Relaxed structures from a DFT study of these cases:
- a Zn vacancy with added 2 H near the interface of amorphous Al2O3 on ZnO(11-20)
- a Zn vacancy near the interface of amorphous Al2O3 on ZnO(11-20)

They can include metastable forms and reference structures, such as a clean host or a free molecule. Learned potentials proposed many of the starting structures, and made any amorphous part.

A periodic cell (Al50H2O139Zn63), relaxed in r2SCAN:
254
Lattice="11.2082 0 0 0 10.4233 0 0 0 24.4161" pbc="T T T"
Zn 7.516 2.715 0.253
O 3.931 7.174 0.516
O 9.652 1.743 0.589
Zn 3.811 5.175 0.619
O 7.549 10.068 0.592
Zn 9.541 10.212 0.59
O 7.53 4.635 0.677
Zn 1.853 2.632 0.788
O 1.854 4.634 0.756
O 9.459 7.297 0.842
Zn 1.984 7.934 0.768
Zn 7.626 7.953 0.821
O 1.985 9.836 0.785
Zn 3.731 0.089 0.947
O 3.771 2.093 0.851
Zn 9.285 5.267 0.941
O 6.712 2.105 2.173
Zn 10.33 2.537 2.247
Zn 6.623 5.224 2.239
Zn 6.717 0.151 2.299
O 4.719 4.665 2.278
O 6.669 7.22 2.347
Zn 4.817 7.826 2.25
O 4.867 9.815 2.344
O 10.372 9.785 2.336
Zn 1.02 10.417 2.339
O 1.02 1.979 2.377
Zn 4.872 2.702 2.397
O 10.393 4.534 2.359
O 1.116 7.198 2.418
Zn 10.472 7.832 2.43
Zn 1.017 5.248 2.464
Zn 7.597 2.641 3.844
O 3.893 1.978 3.939
O 9.452 1.975 3.91
O 7.569 4.611 3.897
Zn 3.858 5.251 3.939
O 3.902 7.227 3.894
O 7.595 9.805 3.889
Zn 9.461 0 3.95
Zn 2.018 2.587 3.959
O 2.015 4.565 3.983
Zn 9.44 5.183 3.984
O 9.473 7.162 3.985
Zn 7.611 7.82 3.958
Zn 2.039 7.856 4.012
O 2.021 9.822 3.962
Zn 3.895 10.42 3.969
O 6.69 1.97 5.488
Zn 10.413 2.575 5.521
O 4.804 4.575 5.522
Zn 6.672 5.198 5.533
Zn 4.833 7.817 5.535
O 10.414 9.765 5.549
Zn 6.693 10.417 5.532
O 1.073 1.957 5.56
Zn 4.826 2.6 5.559
O 10.422 4.551 5.561
Zn 1.072 5.189 5.598
O 1.088 7.165 5.589
O 6.689 7.176 5.575
Zn 10.426 7.787 5.587
O 4.825 9.791 5.582
Zn 1.066 10.407 5.576
O 9.491 1.916 7.136
Zn 7.633 2.554 7.115
O 7.641 4.528 7.11
O 3.9 7.177 7.144
O 7.635 9.741 7.123
O 3.902 1.937 7.171
Zn 2.03 2.568 7.163
O 2.027 4.54 7.184
Zn 3.88 5.196 7.152
Zn 9.503 5.153 7.199
O 9.502 7.13 7.195
Zn 2.027 7.785 7.208
Zn 7.643 7.767 7.186
O 2.016 9.758 7.167
Zn 3.857 10.394 7.186
Zn 9.507 10.364 7.197
O 6.719 1.875 8.743
Zn 4.886 2.585 8.74
O 4.878 4.588 8.704
Zn 6.736 5.147 8.737
O 4.892 9.679 8.746
O 1.095 1.904 8.759
Zn 10.432 2.504 8.751
O 10.433 4.478 8.793
Zn 1.085 5.149 8.809
O 1.109 7.113 8.805
O 6.743 7.127 8.833
Zn 4.842 7.636 8.8
Zn 10.47 7.757 8.793
O 10.416 9.724 8.81
Zn 1.109 10.34 8.829
Zn 6.806 10.329 8.791
H 4.602 9.929 9.661
Zn 2.051 2.555 10.311
O 7.691 4.456 10.296
O 9.527 1.804 10.368
Zn 7.663 2.474 10.35
O 3.97 2.585 10.435
O 1.931 4.568 10.447
Zn 3.905 4.786 10.436
O 3.908 6.998 10.365
O 9.589 7.047 10.411
Zn 7.723 7.683 10.434
Zn 2.115 7.75 10.39
O 1.926 9.638 10.378
O 7.71 9.643 10.367
Zn 9.566 5.055 10.464
Zn 9.581 10.234 10.531
O 4.918 10.154 11.383
H 4.148 9.748 11.816
Zn 4.789 1.724 11.911
Zn 10.525 2.375 11.917
O 1.201 1.801 11.957
O 6.809 1.754 12.02
Zn 6.862 5.005 11.99
Zn 4.895 7.084 11.984
Zn 1.218 10.214 12.042
O 10.535 4.339 12.073
O 4.954 4.916 12.128
Zn 10.491 7.625 12.053
Zn 6.744 10.095 12.062
Zn 1.15 5.171 12.174
O 6.815 7.086 12.203
O 1.235 7.195 12.248
O 10.496 9.607 12.22
O 8.054 4.083 13.132
O 9.262 6.508 13.217
O 8.022 9.294 13.25
O 2.763 9.454 13.178
O 2.498 4.213 13.27
O 9.337 1.524 13.423
Al 7.751 2.398 13.392
Al 2.068 2.511 13.358
O 3.571 1.63 13.457
O 3.754 6.807 13.546
Al 9.696 4.814 13.645
Al 7.89 7.562 13.572
Al 2.326 7.805 13.553
Al 4.01 5.027 13.651
Al 9.606 9.971 13.894
Al 3.713 0.074 14.266
O 0.681 2.851 14.372
O 0.246 5.511 14.366
O 5.383 10.084 14.448
O 11.152 0.282 14.619
O 6.816 1.975 14.812
Al 10.447 1.975 14.835
O 9.98 8.364 14.808
O 4.887 4.148 14.889
O 9.576 3.693 15.073
Al 11.171 7.061 15.119
O 1.393 8.141 15.078
Al 6.767 0.235 15.346
O 7.547 7.355 15.329
Al 1.29 4.299 15.397
O 8.552 10.364 15.531
O 2.593 0.255 15.708
O 2.753 5.501 15.705
Al 0.995 9.836 15.718
Al 6.172 3.21 15.926
O 2.433 3.002 16.124
O 6.858 4.87 16.244
Al 3.785 4.109 16.325
O 4.982 7.704 16.337
Al 9.011 7.858 16.252
Al 6.342 6.554 16.414
O 10.155 1.819 16.599
O 10.32 6.697 16.623
Al 9.928 3.569 16.805
O 4.709 2.623 16.942
O 0.298 4.387 16.908
O 6.324 0.055 17.047
Al 3.177 1.546 16.976
Al 3.444 6.714 16.977
Al 9.454 0.208 17.09
O 11.125 9.754 17.21
O 7.303 2.761 17.337
O 4.525 5.345 17.508
Al 5.027 9.115 17.649
O 1.728 6.796 17.725
O 8.743 8.8 17.699
O 3.932 0.06 17.904
Al 7.401 4.59 17.92
Al 0.159 5.914 17.988
O 7.19 6.592 18.008
Al 7.004 1.271 18.204
O 9.168 4.454 18.166
O 3.869 7.884 18.41
O 2.128 1.561 18.508
O 8.659 0.751 18.613
O 2.775 4.134 18.929
Al 7.599 8.093 18.875
Al 11.091 9.029 18.863
Al 1.307 3.049 19.13
Al 4.493 4.505 19.086
O 10.678 7.305 19.13
Al 2.35 7.633 19.149
O 6.148 9.103 19.149
O 6.251 4.17 19.243
Al 2.824 0.109 19.254
O 1.62 9.221 19.322
O 10.843 2.395 19.355
O 0.378 4.76 19.425
Al 9.955 3.961 19.755
O 6.275 1.48 19.905
Al 9.668 1.269 20.086
O 10.374 9.956 20.189
O 8.634 2.782 20.321
Al 5.73 10.262 20.45
Al 6.961 3.135 20.528
O 2.18 6.639 20.503
O 8.153 7.737 20.502
Al 2.307 4.801 20.7
Al 9.794 6.96 20.654
O 3.926 10.29 20.688
O 4.18 4.737 20.825
O 1.727 3.044 20.907
O 9.463 5.236 20.922
O 6.869 4.385 21.816
O 11.028 7.647 21.77
O 6.648 9.662 21.839
O 1.377 0.155 22.027
O 10.136 1.178 21.971
Al 10.869 9.926 21.955
Al 5.283 5.088 22.132
O 5.455 6.85 22.148
Al 7.1 7.793 22.118
Al 1.628 1.96 22.226
Al 1.597 7.102 22.153
O 1.816 5.281 22.387
Al 3.132 10.113 22.364
Al 8.635 4.945 22.521
O 2.927 8.275 22.548
O 3.287 1.578 22.733
O 8.472 6.799 22.788
O 8.773 3.299 23.112
Al 10.106 2.265 23.376
Al 4.576 7.928 23.412
O 10.148 9.23 23.44
O 0.66 2.753 23.519
O 4.62 4.176 23.521
O 6.115 1.582 23.62
O 10.286 5.326 23.603
Al 10.21 7.372 23.559
O 4.513 9.814 23.587
Al 6.354 10.172 23.606
Al 4.545 2.4 23.678
Al 0.827 5.103 23.79
O 6.386 8.256 23.807
O 0.858 7.003 23.922

A periodic cell (Al50H2O139Zn63, charge +1, net moment 1 μB), relaxed in r2SCAN:
254
Lattice="11.2082 0 0 0 10.4233 0 0 0 24.4161" pbc="T T T"
Zn 7.524 2.668 0.274
O 3.931 7.171 0.518
O 9.634 1.749 0.59
Zn 3.813 5.172 0.615
O 7.55 10.063 0.599
Zn 9.541 10.211 0.585
Zn 1.855 2.628 0.788
O 1.858 4.631 0.759
O 7.554 4.572 0.77
O 9.457 7.284 0.842
Zn 1.983 7.928 0.759
Zn 7.628 7.949 0.818
O 1.99 9.827 0.81
Zn 3.736 0.088 0.942
O 3.772 2.092 0.855
Zn 9.301 5.256 0.925
O 6.705 2.089 2.199
Zn 10.328 2.536 2.247
Zn 4.812 7.824 2.244
Zn 6.713 0.136 2.304
O 4.719 4.664 2.284
Zn 6.613 5.229 2.274
O 10.37 9.786 2.337
Zn 1.018 10.416 2.348
O 1.016 1.977 2.379
Zn 4.868 2.698 2.401
O 10.396 4.534 2.363
O 1.115 7.199 2.421
O 6.669 7.215 2.352
Zn 10.471 7.831 2.423
O 4.863 9.81 2.35
Zn 1.02 5.248 2.459
O 3.889 1.98 3.946
O 9.453 1.977 3.916
Zn 7.596 2.636 3.853
O 7.572 4.611 3.913
Zn 3.853 5.252 3.941
O 3.901 7.227 3.896
O 7.597 9.804 3.902
Zn 9.462 0.002 3.95
Zn 2.015 2.589 3.958
O 2.012 4.567 3.986
Zn 9.446 5.184 3.981
O 9.473 7.163 3.985
Zn 7.613 7.822 3.959
Zn 2.039 7.858 4.008
O 2.021 9.824 3.973
Zn 3.896 10.421 3.97
O 6.69 1.973 5.499
Zn 10.413 2.58 5.524
O 4.804 4.58 5.525
Zn 6.669 5.203 5.544
Zn 4.833 7.821 5.533
Zn 6.693 10.42 5.538
O 1.073 1.964 5.565
Zn 4.825 2.603 5.561
O 10.42 4.557 5.564
Zn 1.071 5.195 5.596
O 1.088 7.172 5.591
O 6.688 7.179 5.578
Zn 10.426 7.793 5.582
O 4.825 9.795 5.588
O 10.415 9.771 5.555
Zn 1.067 10.414 5.58
O 9.493 1.922 7.141
Zn 7.634 2.56 7.123
O 7.642 4.534 7.113
O 3.899 7.183 7.142
O 7.641 9.746 7.13
O 3.9 1.943 7.172
Zn 2.03 2.579 7.165
O 2.025 4.551 7.184
Zn 3.879 5.202 7.154
Zn 9.502 5.16 7.202
O 9.503 7.139 7.193
Zn 2.029 7.79 7.205
Zn 7.641 7.772 7.19
O 2.014 9.765 7.176
Zn 3.86 10.402 7.191
Zn 9.507 10.372 7.198
O 6.718 1.881 8.744
Zn 4.886 2.588 8.742
O 4.876 4.593 8.704
Zn 6.734 5.151 8.745
O 4.891 9.685 8.75
O 1.096 1.909 8.76
Zn 10.431 2.516 8.759
O 10.435 4.49 8.791
Zn 1.084 5.159 8.812
O 1.107 7.127 8.805
O 6.741 7.131 8.832
Zn 4.843 7.642 8.799
Zn 10.462 7.759 8.794
O 10.421 9.73 8.816
Zn 6.805 10.336 8.796
Zn 1.095 10.355 8.82
H 4.62 9.931 9.675
Zn 2.045 2.568 10.319
O 7.691 4.459 10.293
O 9.529 1.807 10.366
Zn 7.663 2.478 10.357
O 3.966 2.583 10.431
O 1.93 4.579 10.443
Zn 3.906 4.783 10.441
O 3.901 7.009 10.359
O 9.586 7.053 10.406
Zn 2.111 7.736 10.399
Zn 7.718 7.686 10.442
O 1.871 9.624 10.378
O 7.705 9.647 10.368
Zn 9.563 5.06 10.471
Zn 9.567 10.239 10.545
O 4.908 10.153 11.371
H 4.149 9.752 11.829
Zn 4.793 1.734 11.912
Zn 10.524 2.376 11.924
O 1.204 1.796 11.954
O 6.807 1.753 12.017
Zn 6.86 5.006 11.995
Zn 4.893 7.085 11.984
O 10.536 4.34 12.067
O 4.952 4.922 12.123
Zn 10.484 7.622 12.059
Zn 6.73 10.095 12.075
Zn 1.203 10.218 12.073
Zn 1.146 5.172 12.185
O 6.812 7.088 12.197
O 1.237 7.201 12.236
O 10.495 9.605 12.215
O 8.057 4.079 13.121
O 9.256 6.503 13.204
O 8.026 9.29 13.239
O 2.764 9.455 13.161
O 2.503 4.209 13.253
O 9.338 1.521 13.417
O 3.573 1.626 13.45
Al 7.752 2.395 13.392
Al 2.072 2.509 13.361
O 3.751 6.81 13.539
Al 9.695 4.813 13.643
Al 7.889 7.561 13.572
Al 2.325 7.806 13.55
Al 4.007 5.029 13.654
Al 9.603 9.967 13.899
Al 3.718 0.072 14.26
O 0.677 2.854 14.362
O 0.249 5.516 14.356
O 5.394 10.082 14.419
O 11.158 0.28 14.609
O 6.816 1.972 14.808
Al 10.447 1.973 14.832
O 9.978 8.357 14.803
O 4.891 4.145 14.881
O 9.576 3.692 15.068
Al 11.175 7.061 15.122
O 1.393 8.145 15.07
Al 6.768 0.232 15.339
O 7.546 7.353 15.325
Al 1.29 4.297 15.395
O 8.555 10.363 15.523
O 2.6 0.251 15.699
O 2.757 5.498 15.691
Al 0.999 9.839 15.717
Al 6.174 3.209 15.923
O 2.436 2.998 16.108
O 6.86 4.868 16.239
Al 3.787 4.107 16.317
O 4.982 7.704 16.331
Al 9.01 7.851 16.252
Al 6.341 6.552 16.411
O 10.155 1.817 16.593
O 10.322 6.693 16.621
Al 9.928 3.566 16.8
O 4.709 2.622 16.937
O 0.3 4.384 16.902
O 6.323 0.049 17.038
Al 3.181 1.544 16.971
Al 3.448 6.714 16.971
Al 9.453 0.205 17.087
O 11.129 9.757 17.206
O 7.303 2.759 17.334
O 4.527 5.343 17.499
Al 5.029 9.111 17.648
O 1.733 6.795 17.717
O 8.746 8.802 17.695
O 3.935 0.058 17.899
Al 7.403 4.589 17.915
Al 0.166 5.913 17.983
O 7.195 6.593 18.003
Al 7.002 1.266 18.197
O 9.169 4.45 18.162
O 3.875 7.879 18.409
O 2.13 1.559 18.5
O 8.659 0.752 18.611
O 2.775 4.132 18.923
Al 7.603 8.093 18.874
Al 11.098 9.036 18.861
Al 1.309 3.045 19.125
Al 4.494 4.504 19.078
O 10.689 7.311 19.122
Al 2.354 7.632 19.144
O 6.152 9.104 19.147
Al 2.828 0.11 19.25
O 6.252 4.172 19.237
O 1.626 9.222 19.322
O 10.844 2.393 19.353
O 0.381 4.759 19.42
Al 9.959 3.959 19.746
O 6.278 1.478 19.902
Al 9.667 1.269 20.083
O 10.378 9.958 20.192
O 8.637 2.785 20.33
Al 5.732 10.26 20.448
Al 6.959 3.132 20.516
O 2.179 6.638 20.5
O 8.159 7.734 20.504
Al 9.805 6.963 20.636
Al 2.308 4.8 20.693
O 3.927 10.292 20.688
O 4.181 4.732 20.82
O 1.726 3.043 20.905
O 9.468 5.24 20.909
O 6.87 4.384 21.808
O 11.024 7.635 21.774
O 6.646 9.657 21.842
O 1.374 0.158 22.038
O 10.127 1.181 21.978
Al 10.866 9.933 21.959
Al 5.282 5.087 22.124
O 5.453 6.848 22.149
Al 1.599 7.098 22.149
Al 7.098 7.788 22.116
Al 1.631 1.963 22.227
O 1.825 5.278 22.386
Al 3.133 10.113 22.359
Al 8.632 4.945 22.486
O 2.924 8.274 22.552
O 3.289 1.579 22.739
O 8.456 6.781 22.802
O 8.764 3.315 23.128
Al 10.102 2.273 23.375
Al 4.573 7.925 23.41
O 10.148 9.224 23.442
O 0.657 2.757 23.523
O 4.633 4.176 23.525
O 6.119 1.575 23.637
O 10.291 5.32 23.6
Al 10.211 7.364 23.552
O 4.51 9.813 23.59
Al 6.353 10.164 23.608
Al 4.549 2.4 23.68
Al 0.833 5.094 23.785
O 6.383 8.253 23.812
O 0.858 6.995 23.924

A periodic cell (Al50H2O139Zn63, charge +2), relaxed in r2SCAN:
254
Lattice="11.2082 0 0 0 10.4233 0 0 0 24.4161" pbc="T T T"
Zn 7.512 2.665 0.275
O 3.925 7.169 0.524
O 9.632 1.752 0.593
Zn 3.809 5.17 0.61
O 7.548 10.059 0.604
Zn 9.536 10.213 0.581
Zn 1.975 7.916 0.748
Zn 1.854 2.626 0.791
O 1.855 4.626 0.763
O 7.554 4.564 0.777
O 9.454 7.277 0.848
Zn 7.626 7.941 0.81
O 1.993 9.81 0.845
Zn 3.738 0.084 0.935
O 3.769 2.088 0.86
Zn 9.301 5.253 0.925
O 6.701 2.087 2.209
Zn 10.324 2.54 2.248
Zn 4.81 7.823 2.239
Zn 6.71 0.133 2.301
O 4.72 4.664 2.286
Zn 6.613 5.227 2.274
O 10.365 9.788 2.341
O 1.012 1.976 2.386
Zn 4.863 2.697 2.399
O 10.393 4.535 2.373
O 1.11 7.201 2.425
O 6.667 7.21 2.354
Zn 10.466 7.831 2.421
O 4.859 9.809 2.354
Zn 1.011 10.418 2.36
Zn 1.019 5.249 2.453
Zn 9.457 0.006 3.95
O 9.45 1.98 3.921
Zn 7.594 2.64 3.856
O 7.569 4.615 3.92
Zn 3.854 5.256 3.939
O 3.9 7.231 3.899
O 7.593 9.806 3.905
Zn 3.896 0.002 3.969
O 3.887 1.984 3.952
Zn 2.013 2.595 3.957
O 2.012 4.574 3.987
Zn 9.445 5.189 3.982
O 9.471 7.169 3.989
Zn 7.611 7.824 3.957
Zn 2.038 7.861 4.005
O 2.019 9.827 3.98
Zn 6.692 0.002 5.541
O 6.689 1.979 5.504
Zn 10.412 2.586 5.525
O 4.804 4.586 5.527
Zn 6.668 5.209 5.549
Zn 4.833 7.828 5.532
O 1.073 1.971 5.567
Zn 4.825 2.608 5.562
O 10.42 4.564 5.568
Zn 1.071 5.202 5.594
O 1.088 7.179 5.591
O 6.688 7.185 5.58
Zn 10.426 7.8 5.584
O 4.824 9.801 5.588
O 10.415 9.779 5.554
Zn 1.066 10.422 5.584
O 9.495 1.929 7.142
Zn 7.636 2.564 7.128
O 7.641 4.54 7.117
O 3.9 7.188 7.142
O 7.643 9.753 7.129
O 3.9 1.95 7.173
Zn 2.031 2.586 7.168
O 2.026 4.559 7.182
Zn 3.88 5.208 7.157
Zn 9.503 5.166 7.206
O 9.504 7.145 7.192
Zn 2.032 7.797 7.207
Zn 7.642 7.778 7.194
O 2.015 9.772 7.175
Zn 3.861 10.408 7.195
Zn 9.508 10.378 7.201
O 6.719 1.886 8.744
Zn 4.889 2.589 8.745
O 4.88 4.595 8.7
O 4.894 9.691 8.746
O 1.1 1.914 8.758
Zn 10.435 2.519 8.764
O 10.439 4.494 8.789
Zn 1.086 5.165 8.814
Zn 6.736 5.156 8.753
O 1.111 7.131 8.801
O 6.743 7.134 8.831
Zn 4.846 7.65 8.802
Zn 10.465 7.765 8.797
O 10.422 9.735 8.812
Zn 6.808 10.339 8.802
Zn 1.097 10.357 8.826
H 4.627 9.937 9.676
Zn 2.049 2.568 10.325
O 7.694 4.46 10.293
O 9.532 1.808 10.363
Zn 7.667 2.477 10.364
O 3.97 2.59 10.428
O 1.935 4.578 10.434
Zn 3.91 4.79 10.445
O 3.904 7.008 10.355
O 9.589 7.056 10.399
Zn 2.115 7.745 10.404
Zn 7.721 7.692 10.448
O 1.888 9.632 10.374
O 7.707 9.652 10.369
Zn 9.566 5.064 10.477
Zn 9.569 10.24 10.551
O 4.911 10.16 11.354
H 4.146 9.761 11.806
Zn 4.798 1.74 11.916
Zn 10.528 2.374 11.928
O 1.209 1.797 11.952
O 6.811 1.755 12.015
Zn 6.866 5.01 12.003
Zn 4.894 7.09 11.986
O 10.544 4.34 12.06
O 4.959 4.924 12.118
Zn 10.489 7.622 12.062
Zn 6.721 10.093 12.089
Zn 1.215 10.217 12.071
Zn 1.151 5.173 12.189
O 6.815 7.09 12.192
O 1.243 7.2 12.228
O 10.505 9.606 12.208
O 8.067 4.075 13.113
O 2.512 4.205 13.232
O 9.255 6.498 13.187
O 8.039 9.288 13.225
O 2.772 9.452 13.154
O 9.345 1.52 13.413
O 3.579 1.623 13.446
Al 7.759 2.393 13.392
Al 2.078 2.508 13.362
O 3.754 6.808 13.534
Al 2.329 7.806 13.549
Al 9.704 4.815 13.64
Al 7.897 7.562 13.569
Al 4.009 5.029 13.652
Al 9.611 9.964 13.898
Al 3.728 0.067 14.254
O 0.682 2.857 14.361
O 0.25 5.516 14.352
O 5.411 10.081 14.392
O 11.166 0.279 14.606
O 6.824 1.971 14.807
Al 10.454 1.97 14.831
O 9.983 8.35 14.793
O 4.892 4.14 14.874
O 9.579 3.692 15.063
Al 11.183 7.061 15.127
O 1.399 8.145 15.068
Al 6.773 0.228 15.334
O 7.551 7.355 15.32
Al 1.289 4.297 15.401
O 8.56 10.354 15.518
O 2.61 0.247 15.694
O 2.756 5.493 15.681
Al 1.006 9.839 15.718
Al 6.175 3.208 15.919
O 2.435 2.994 16.107
O 6.859 4.869 16.235
Al 9.014 7.855 16.249
Al 3.788 4.104 16.312
O 4.982 7.701 16.327
Al 6.346 6.555 16.404
O 10.151 1.816 16.59
O 10.324 6.694 16.621
Al 9.921 3.564 16.8
O 4.71 2.616 16.927
O 0.293 4.383 16.901
O 6.322 0.044 17.03
Al 3.184 1.538 16.97
Al 3.449 6.711 16.968
Al 9.454 0.203 17.086
O 11.131 9.756 17.204
O 7.296 2.758 17.335
O 4.521 5.336 17.497
Al 5.028 9.105 17.648
O 1.734 6.79 17.714
O 8.75 8.802 17.697
O 3.938 0.056 17.901
Al 7.398 4.596 17.914
Al 0.165 5.913 17.983
O 7.195 6.593 18
Al 6.996 1.26 18.193
O 9.163 4.446 18.163
O 3.875 7.875 18.408
O 2.127 1.554 18.497
O 8.656 0.754 18.608
O 2.771 4.127 18.924
Al 7.604 8.091 18.873
Al 11.098 9.037 18.86
Al 1.306 3.038 19.125
Al 4.489 4.503 19.078
O 10.69 7.311 19.122
Al 2.353 7.628 19.142
O 6.154 9.104 19.146
Al 2.827 0.106 19.247
O 6.248 4.172 19.236
O 1.625 9.218 19.323
O 10.84 2.39 19.352
O 0.378 4.757 19.42
Al 9.957 3.957 19.746
O 6.274 1.475 19.9
Al 9.665 1.266 20.082
O 10.376 9.957 20.195
O 8.636 2.783 20.341
Al 5.729 10.258 20.446
Al 6.954 3.128 20.51
O 2.175 6.636 20.5
O 8.157 7.729 20.506
Al 9.805 6.959 20.632
Al 2.303 4.796 20.689
O 3.924 10.288 20.689
O 4.176 4.728 20.821
O 1.72 3.038 20.905
O 9.465 5.237 20.912
O 6.866 4.38 21.808
O 11.018 7.627 21.78
O 6.639 9.654 21.844
O 1.369 0.155 22.05
O 10.126 1.18 21.985
Al 10.863 9.931 21.961
Al 5.277 5.084 22.122
Al 1.593 7.09 22.148
Al 7.093 7.786 22.113
Al 1.625 1.962 22.228
O 5.448 6.845 22.153
O 1.822 5.272 22.386
Al 3.129 10.11 22.353
Al 8.618 4.944 22.481
O 2.913 8.27 22.563
O 3.282 1.577 22.746
O 8.447 6.777 22.812
O 8.748 3.309 23.132
Al 10.1 2.274 23.376
Al 4.567 7.92 23.41
O 10.148 9.22 23.449
O 0.653 2.77 23.526
O 4.633 4.173 23.53
O 10.282 5.304 23.605
Al 10.206 7.359 23.551
O 4.503 9.81 23.593
Al 6.349 10.159 23.607
O 6.114 1.571 23.651
Al 4.544 2.398 23.681
Al 0.827 5.068 23.779
O 6.376 8.252 23.817
O 0.848 6.979 23.93
